Simulation summary

| formula | space group | functional | remark | formation energy per atom [eV per atom] |
|---|---|---|---|---|
| trigonal MgZn$_{2}$O$_{3}$ | P31m | LDA | doubtful: it includes the strain energy of another functional's geometry | -2.1 |
| Hg3PtSn8 | Pm-3m | MS1 | - | -0.1 |
| beryllium silver lead oxide BeAg₂PbO₄ | I4̄ | PBEsol | - | -0.9 |
| MgZr2C | R-3m | PBEsol | - | -0.5 |
| thortveitite-type In$_{2}$Ge$_{2}$O$_{7}$ | C2/m | r²SCAN | - | -1.8 |
| rhombohedral Ti$_{3}$NbC$_{2}$ | R-3m | PBEsol | - | -0.7 |
| Sr2ZnAsBi | Cmc21 | r2SCAN+D3(BJ) | doubtful: it includes the strain energy of another functional's geometry | -1.0 |
| tetragonal Ag$_{2}$AlBO$_{4}$ | I-4 | r²SCAN | - | -1.9 |
| cubic Fr$_{2}$TlInBr$_{6}$ | Fm-3m | HSE06 | - | -1.4 |
| hexagonal MoN$_{2}$ | P6$_{4}$22 | PBEsol | doubtful: two programs disagree under PBEsol | 0.0 |
| tetragonal CsK$_{2}$Br$_{3}$ | I4/mmm | rev-vdW-DF2 | - | -2.0 |
| TiRh2Ga | P4/mmm | SOGGA | - | -0.8 |
| Ag2PdSn | Amm2 | HSE06 | doubtful: it includes the strain energy of another functional's geometry | -0.1 |
| tetragonal In$_{4}$GaSb$_{5}$ | I-4 | BEEF-vdW | - | -0.1 |
| hexagonal ZrNbAl$_{4}$ | P6/mmm | SCAN | - | -0.3 |
| orthorhombic LaNi$_{2}$SbC | Cmcm | LDA | doubtful: it includes the strain energy of another functional's geometry | -0.3 |
| tetragonal La$_{2}$NiInC | P4/mmm | PET-OMat-S (machine-learned potential) | - | -0.3 |
| monoclinic Au$_{2}$Ag$_{3}$ | C2/m | r2SCAN+D3(BJ)+SOC | doubtful: it includes the strain energy of another functional's geometry | -0.1 |
| rhombohedral Sc$_{5}$InGaN$_{7}$ | R3m | PET-OMat-S+D3(BJ) (machine-learned potential) | - | -1.5 |
| cubic Nb$_{6}$RuIr | Pm-3 | r²SCAN | - | -0.4 |
| CsRbLiAlH6 | P3m1 | PET-MAD-S 1.6 (machine-learned potential) | - | -0.3 |
| B5P2As2Sb | R3m | r²SCAN | - | -0.1 |
| cubic V$_{2}$MoCu | Fm-3m | PET-OMat-S (machine-learned potential) | - | 0.1 |
| tetragonal MgAg$_{2}$GeSe$_{4}$ | I-42m | LDA | - | -0.4 |